Computed values

Q: What does r²SCAN give for MgAg2Au (Fm-3m)?
A: The formation energy is -0.2 eV per atom.

Task: estimate the GGA-PBEsol result for PbFe2SnO6 (Fm-3m).
Answer: formation energy -1.2 eV per atom